Calculated properties

DFT (PBEsol) gives cubic lanthanum aluminate (ε_biax = +1.5% in the (001) plane) an energy difference ΔE with respect to the unstrained lattice of 5.658 meV per atom and an avg. in-plane stress (+ = tension) of 5.556 GPa.
PET-OMAD-S (machine-learned potential) predicts that the scandium indium aluminum nitride ScInAlN3 (P3m1, no. 156) (-4.5% [1-100] uniaxial strain) has an energy difference ΔE with respect to the unstrained lattice of 24.99 meV per atom and a uniaxial stress (+ tensile, − compressive) of -17.34 GPa.
PET-OMat-S (machine-learned potential) predicts that the indium gallium oxide InGaO3 (R32, no. 155) (ε_biax = -1.5% in the (0001) plane) has an energy difference ΔE with respect to the unstrained lattice of 5.637 meV per atom and an avg. in-plane stress (+ = tension) of -5.261 GPa.
DFT (PBE) gives the indium gallium nitride InGaN2 (R3m, no. 160) (ε_biax = -3.6% in the (0001) plane) an energy difference ΔE with respect to the unstrained lattice of 35.46 meV per atom and an avg. in-plane stress (+ = tension) of -11.85 GPa.
DFT (PBEsol) gives MgZnO2 (Cm) (+2.4% uniaxial strain along [010], other dimensions held) an energy difference ΔE with respect to the unstrained lattice of 4.185 meV per atom and a uniaxial stress (+ tensile, − compressive) of 4.963 GPa.
DFT (PBE) predicts that RuPtGeSi (P21, no. 4) (ε_biax = +3% in the (010) plane) has an energy difference ΔE with respect to the unstrained lattice of 16.30 meV per atom and an avg. in-plane stress (+ = tension) of 5.662 GPa.
DFT (PBE) gives the lithium bismuth titanium oxide LiBiTi2O6 (Pmm2, no. 25) (+2.4% [100] uniaxial strain) an energy difference ΔE with respect to the unstrained lattice of 2.327 meV per atom and a uniaxial stress (+ tensile, − compressive) of 2.283 GPa.
vdW-DF-C09 predicts that the strontium gold arsenide SrAuAs (P63/mmc, no. 194) (ε_biax = -1.5% in the (10-10) plane) has an energy difference ΔE with respect to the unstrained lattice of 4.044 meV per atom and an avg. in-plane stress (+ = tension) of -1.831 GPa.
r2SCAN meta-GGA predicts that the lithium magnesium chloride Li6MgCl8 (Fm-3m, no. 225) (ε_biax = -2.25% in the (110) plane) has an energy difference ΔE with respect to the unstrained lattice of 4.253 meV per atom and an avg. in-plane stress (+ = tension) of -1.660 GPa.
PW91 gives Li2SbNbO6 (R-3) (-2% uniaxial strain along [11-20]) (remark: doubtful: it includes the strain energy of another functional's geometry) an energy difference ΔE with respect to the unstrained lattice of 5.935 meV per atom.
rigid-ion Morse (force field) predicts that SnGeO4 (Cmmm) (+2% biaxial strain in the (001) plane, other dimensions held) has an energy difference ΔE with respect to the unstrained lattice of 14.29 meV per atom and an avg. in-plane stress (+ = tension) of 10.19 GPa.
PET-OMAD-S (machine-learned potential) predicts that lithium lanthanum tungstate (I-4, no. 82) (ε_biax = -2% in the (001) plane) has an energy difference ΔE with respect to the unstrained lattice of 4.181 meV per atom and an avg. in-plane stress (+ = tension) of -2.830 GPa.
MACE-MPA-0 (machine-learned potential) predicts that SnSi5C6 (P3m1, no. 156) (ε_biax = -1.2% in the (0001) plane) has an energy difference ΔE with respect to the unstrained lattice of 5.241 meV per atom and an avg. in-plane stress (+ = tension) of -6.152 GPa.
PET-OMat-S (machine-learned potential) predicts that the bismuth ruthenium iron oxide Bi2RuFeO6 (R3, no. 146) (ε_biax = -2% in the (0001) plane) has an energy difference ΔE with respect to the unstrained lattice of 7.162 meV per atom and an avg. in-plane stress (+ = tension) of -4.323 GPa.
PET-MAD-S 1.6 (machine-learned potential) predicts that Pt2AgZn (Pmmm) (-1% biaxial strain in the (100) plane) has an energy difference ΔE with respect to the unstrained lattice of 1.950 meV per atom and an avg. in-plane stress (+ = tension) of -2.068 GPa.
MACE-MPA-0 (machine-learned potential) gives Na2Ti2Sb2O (I4/mmm, no. 139) (ε_biax = -1.2% in the (001) plane) an energy difference ΔE with respect to the unstrained lattice of 2.978 meV per atom and an avg. in-plane stress (+ = tension) of -2.000 GPa.
DFT (PBEsol) predicts that the magnesium zinc oxide Mg2Zn5O7 (R3m, no. 160) (ε_biax = +1% in the (10-10) plane) has an energy difference ΔE with respect to the unstrained lattice of 1.287 meV per atom and an avg. in-plane stress (+ = tension) of 1.866 GPa.
PBE+D3(BJ) predicts that 2H-tin disulfide (P-3m1, no. 164) (ε_biax = -1.2% in the (0001) plane) has an energy difference ΔE with respect to the unstrained lattice of 3.143 meV per atom and an avg. in-plane stress (+ = tension) of -1.849 GPa.
PET-MAD-S 1.6+D3(BJ) (machine-learned potential) gives the hafnium tin oxide HfSnO4 (Cmmm, no. 65) (ε = +2.4% along [001], all other strain components zero) an energy difference ΔE with respect to the unstrained lattice of 9.476 meV per atom and a uniaxial stress (+ tensile, − compressive) of 10.16 GPa.
GFN1-xTB (tight binding) predicts that Si3Ge5 (P-43m, no. 215) (ε_biax = +1% in the (001) plane) has an energy difference ΔE with respect to the unstrained lattice of 1.659 meV per atom and an avg. in-plane stress (+ = tension) of 1.097 GPa.
PW91 predicts that In4P2AsSb (P-4m2, no. 115) (ε_biax = +0.75% in the (001) plane) has an energy difference ΔE with respect to the unstrained lattice of 0.500 meV per atom and an avg. in-plane stress (+ = tension) of 0.533 GPa.
PET-MAD-S 1.6 (machine-learned potential) predicts that Pb4SSeTe2 (P2/m, no. 10) (+3.6% shear deformation between [100] and [010]) has an energy difference ΔE with respect to the unstrained lattice of 3.085 meV per atom and a shear component of the stress tensor of 0.873 GPa.
SevenNet-0 (machine-learned potential) gives sodium lanthanum titanate (I-42m, no. 121) (ε_biax = -1.2% in the (001) plane) an energy difference ΔE with respect to the unstrained lattice of 2.958 meV per atom and an avg. in-plane stress (+ = tension) of -3.364 GPa.
r2SCAN meta-GGA predicts that LaLuO3 (C2/m) (+1% uniaxial strain along [100]) has an energy difference ΔE with respect to the unstrained lattice of 0.344 meV per atom and a uniaxial stress (+ tensile, − compressive) of 1.029 GPa.